Calculated properties

HSE06 gives Si-site Ga (GaSi) in α-quartz SiO2 in P3221 (net magnetization 1 μB (q = 0), 0 μB (q = -1)) (remark: such values missed their lab check) an emission FWHM at 0 K for electron capture in charge state 0 of 0.72 eV.
PBEsol on HSE06 geometries gives an O vacancy (charge +2; 5.7 Å into the orthorhombic Hf0.5Zr0.5O2 from the interface; nearest its centre are O at 0.3 Å, Hf at 2.0 Å and Zr at 2.2 Å) in a stack of layer of (100)-oriented o-Hf0.5Zr0.5O2 with an amorphous SiO2 underlayer (remark: atoms' shifts narrowly missed their lab check; one small model of the interface; the alloy is an ordered stand-in; atoms move off their sites; the defect has rebonded away from its first site) an initial-state contribution to the defect-induced O 1s binding-energy shift ΔE_B of an individual atom 2.8 Å from the defect center (algebraically higher of 2 distinct shifts at that distance) of 0.36 eV, an initial-state ΔBE(O 1s) due to the defect (avg. of 2 atoms, 2.9 Å from defect center) of 0.26 eV, a change in initial-state O 1s binding energy caused by the defect at one atom 3.0 Å from its centre of 0.23 eV, a change in initial-state Zr 3d binding energy caused by the defect at one atom 3.2 Å from its centre of 0.40 eV, a change in initial-state O 1s binding energy caused by the defect at one atom 3.2 Å from its centre of 0.50 eV and a change in initial-state O 1s binding energy caused by the defect at one atom 3.3 Å from its centre of 0.37 eV.
HSE06 predicts that a Cl–F defect pair (ClO–FO) in monoclinic ZrO2 (minimum-energy configuration at every charge state) (remark: not checked against measurements) has a lowest of the three principal elastic dipole components, charge +2, Fermi level pinned to the VBM (positive = lattice dilation) of 0.1 eV, an intermediate principal value of the force dipole tensor (elastic dipole, positive for dilation of the crystal) in the +2 charge state, E_F at the valence band top of 8.7 eV and a largest principal elastic dipole component, q = +2, Fermi level referenced to and set at the VBM (positive sign for lattice dilation) of 22.0 eV.
scalar-relativistic PBE0 predicts that an isolated neutral Lu–Au atom pair (lowest electronic state found, classical scattering, repulsive part of the potential, vs. center-of-mass energy) (remark: not checked against measurements) has a diffusion cross section at 100 eV of 5.35 Å², a diffusion cross section at 300 eV of 3.58 Å², a diffusion cross section at 1000 eV of 2.16 Å² and a diffusion cross section at 3000 eV of 1.28 Å².